DFT results

Compound	Space group	System	Functional	Remark	Electron affinity [eV]
C4H16I4N2O2Pb	P21/c	(001) surface, ending in I (out of HI) over H, H (out of HI) and H, from the bulk band edges	DFT-HSE06	-	3.39
β-Cu2V2O7(011) surface	C2/c, No. 15	O termination above O and 3 O, from the bulk band edges	DFT-r2SCAN	-	6.41
Ba2PtO3(101) surface	Immm, No. 71	Ba termination above O, from the bulk band edges	DFT-r2SCAN	The ionisation energy lies outside the usual range, so it may be wrong	1.40
GdOF(01-12) surface	R-3m, No. 166	OF termination above Gd, from the bulk band edges	DFT-HSE06	-	0.94
meyerhofferite (CaB3O3(OH)5·H2O)	-	(010) slab, H (out of O2H) termination above H, 2 O (out of O2H) and H, from the bulk band edges	r2SCAN+rVV10	-	0.10
Ba2SrTeO6	R-3	(0001) surface, ending in half a plane of Sr over Ba, from the bulk band edges	DFT-r2SCAN	-	-0.87
Zn2Si2As3P	C2	(11-1) surface, ending in ZnSiAsP over ZnAs, from the bulk band edges	DFT-HSE06	-	3.69
BaCr2(P2O7)2(01-1) surface	P-1, No. 2	O (out of CrO) termination above Cr (out of CrO) and O, from the bulk band edges	r2SCAN+U	-	3.12
infinite-layer CaCuO2(001) surface	-	half a layer of CuO2 termination above Ca, from the bulk band edges	DFT-HSE06	-	4.16
MgCo2S4(100) surface	Fd-3m, No. 227	half a layer of Mg termination above 2 S, from the bulk band edges	DFT-r2SCAN	-	5.19
AgCuZnSiTe4	I-4	(001) surface, ending in Ag (out of AgCu) over 2 Te, from the bulk band edges	DFT-HSE06	-	3.69
Cd2BeO3(110) surface	Cmc2_1, No. 36	O termination above CdBeO, from the bulk band edges	DFT-r2SCAN	-	5.15
Ba2ZnS3(101) surface	Pnma, No. 62	Ba termination above 2 S and BaS, from the bulk band edges	DFT-HSE06	-	0.88
HfGe2F8(100) surface	C2/m, No. 12	Ge termination above 3 F, from the bulk band edges	r2SCAN+rVV10	-	2.43
Ba6ZrO8(100) surface	Fm-3m, No. 225	O termination above Ba4O2, from the bulk band edges	DFT-HSE06	-	0.03
tetragonal scheelite BiVO4(101) surface	-	Bi termination above O, from the bulk band edges	DFT-HSE06	-	3.26
trigonal LaSc3(BO3)4(11-23) surface	-	2 O termination above B, half a layer of Sc, half a layer of O, half a layer of O, Sc, half a layer of B, O, half a layer of O and O, from the bulk band edges	DFT-r2SCAN	-	1.76
Cr7(PO4)6(010) surface	P-1, No. 2	O (out of CrO3) termination above CrO2 (out of CrO3) and P, from the bulk band edges	DFT-HSE06	-	3.45
monoclinic wolframite-type CuWO4(110) surface	-	O termination above O, from the bulk band edges	DFT-r2SCAN	-	6.76
MgAu2F8(110) surface	C2/m, No. 12	F termination above AuF, from the bulk band edges	r2SCAN+rVV10	-	7.38
CdSb2(110) surface	I4_122, No. 98	half a layer of Cd termination above 2 Sb, from the bulk band edges	DFT-HSE06	-	4.37
Ta2Co2AlSb(110) surface	I-42d, No. 122	Ta2Co2AlSb termination above Ta2Co2AlSb, from the bulk band edges	DFT-HSE06	-	3.54
guanajuatite (Bi2Se3)	-	(201) slab, Se termination above Bi, from the bulk band edges	DFT-HSE06	-	4.09
CaZnFe(AsO4)2(O2)	P-1, No. 2	(001) slab, half a layer of CaO2 termination above As, from the bulk band edges	DFT-HSE06	-	5.02
Mg2CdO3	P-3m1	(10-12) surface, ending in Mg2CdO3 over Mg2CdO3, from the bulk band edges	DFT-HSE06	-	2.19
antiferroelectric NaCN	Pmmn	(111) surface, ending in C over Na, from the bulk band edges	DFT-HSE06	-	1.00
MgNiO3(0001) surface	R-3, No. 148	Mg termination above 3 O, from the bulk band edges	DFT-HSE06	-	6.21
Cd2P2O7(011) surface	P-1, No. 2	half a layer of O termination above Cd, from the bulk band edges	DFT-r2SCAN	-	4.16
Mg2V2O7(010) surface	P-1, No. 2	O termination above O, O and Mg2V, from the bulk band edges	DFT-HSE06	-	4.40
K4(H6TeO6)(P4O12)·2H2O(001) surface	C2/c, No. 15	2 H termination above HO2 (out of KH2O3), O and Te, from the bulk band edges	DFT-HSE06	-	1.80
Ga2Te3(010) surface	Cc, No. 9	GaTe2 termination above Te, from the bulk band edges	DFT-HSE06	-	3.82
BaMoF6(1-10) surface	P-1, No. 2	F termination above F and F, from the bulk band edges	DFT-HSE06	-	4.86